[r²SCAN+rVV10//rev-vdW-DF2] Ni(cyclo[C(CHCH3)CHCHCHCH])(EtCp) adsorbed on Al-terminated Ni2Al3(10-11) (remark: the same calculation in rev-vdW-DF2 missed its lab check; some starts fell apart, so it may be short-lived): formation energy relative to Ni(s), CH4(g) and H2(g) = 12.67 eV
[r²SCAN+rVV10//rev-vdW-DF2] CH3C(CH)O adsorbed on Co/Si-terminated CoSi2(110) (remark: the same calculation in rev-vdW-DF2 missed its lab check): formation energy relative to CH4(g), H2O(g) and H2(g) = 2.23 eV
[optB88-vdW//rev-vdW-DF2] cyclo-CH(SiH2)CHCHCHCH adsorption structure on Ti5Si3(0001) with Si/Ti surface termination (remark: the same calculation in rev-vdW-DF2 missed its lab check; the program warned about an electronic state; some starts fell apart, so it may be short-lived): formation energy relative to SiH4(g), CH4(g) and H2(g) = 3.43 eV
[r2SCAN] a Si vacancy near the interface of ZrO2/SiO2 on Si(001), 7.2 Å into the Si from interface 1, the upper (001) face of Si against SiO2, at a site bonded to 4 Si, Fermi level at the VBM of Si, against Si (remark: one site in one model; not converged with the cell's size; not checked against measurements): defect formation energy E_f for q = -2 = 4.88 eV
[r²SCAN+rVV10//rev-vdW-DF2] NH2NH adsorbed on Ir(111) already carrying 2.9 PF3 adsorbates per square nanometre, in-plane cell area 1.03 nm² (remark: the same calculation in rev-vdW-DF2 missed its lab check on clean surfaces): formation energy ΔEf with respect to gaseous NH3 and H2 = 0.34 eV, change in adsorbate binding energy from the clean surface (positive = weakened, negative = strengthened) = 0.07 eV
[r2SCAN] Zn on Al's site near the interface of amorphous Al2O3 on amorphous In3GaZn2O8, 0.7 Å into the amorphous Al2O3 from interface 2, at a site bonded to 5 O, Fermi level at the VBM of amorphous In3GaZn2O8, against hcp Zn and fcc Al (remark: one site in one model; not checked against measurements): defect formation energy E_f for q = -1 = 5.30 eV
[HISS] single Si vacancy in the near-interface region of Si4O5N2 on (001)-oriented Si, interface 1, 2.1 Å deep in Si, site with Si coordination number 4, μe at the VBM of Si, Si as the atomic reservoir (remark: one site in one model; not checked against measurements): defect formation energy E_f for q = +2 = 3.55 eV, defect formation energy E_f for q = +1 = 3.50 eV, defect formation energy E_f for q = -1 = 5.11 eV, defect formation energy E_f for q = -2 = 6.95 eV
[optB88-vdW//rev-vdW-DF2] CH3CC adsorbed on (110)-oriented, Al/Rh-terminated RhAl after predeposition of 15.8 Al atoms per nm², in-plane cell area 1.01 nm² (remark: the same calculation in rev-vdW-DF2 missed its lab check on clean surfaces; the surface itself rearranges): formation energy ΔEf with respect to gaseous CH4 and H2 = 3.56 eV, change in adsorbate binding energy from the clean surface (positive = weakened, negative = strengthened) = 0.09 eV
[HISS] interstitial H near the interface of SiO2 on Si(111), 9.0 Å into the Si from interface 2, bonded to 2 Si at charge +1, bonded to 1 Si at charge -1, Fermi level at the VBM of Si, against H2 molecules (remark: one site in one model; not checked against measurements): defect formation energy E_f for q = +1 = 0.68 eV, defect formation energy E_f for q = 0 = 1.88 eV, defect formation energy E_f for q = -1 = 2.85 eV
[rev-vdW-DF2] BH2 adsorbed on Ru(10-15) precovered with 11.8 B per nm², 1.35 nm² cell (remark: this method missed its lab check on clean surfaces): formation energy ΔEf with respect to gaseous BH3 and H2 = -2.31 eV, change in adsorbate binding energy from the clean surface (positive = weakened, negative = strengthened) = 0.40 eV
[r2SCAN] a P vacancy near the interface of Al2O3 on In-terminated InP(001), 4.9 Å into the InP from interface 2, the lower cation-terminated (001) face of InP against Al2O3, at a site bonded to 4 In, Fermi level at the VBM of InP, against black P (remark: one site in one model; not checked against measurements): defect formation energy E_f for q = +3 = 2.05 eV, defect formation energy E_f for q = +2 = 2.38 eV, defect formation energy E_f for q = +1 = 2.06 eV, defect formation energy E_f for q = 0 = 2.87 eV, defect formation energy E_f for q = -1 = 3.54 eV
[HISS] Si vacancy close to the SiO2/strained Si0.75Ge0.25(110) interface (in-plane lattice constant of Si), 8.5 Å deep on the Si0.75Ge0.25 side of interface 2, 1 Ge + 3 Si nearest neighbours, EF = E_VBM(Si0.75Ge0.25), referenced to elemental Si (remark: one site in one model; a nearby site is lower; a lower state of another sort isn't counted; not checked against measurements): defect formation energy E_f for q = +1 = 4.18 eV, defect formation energy E_f for q = 0 = 4.21 eV, defect formation energy E_f for q = -2 = 6.11 eV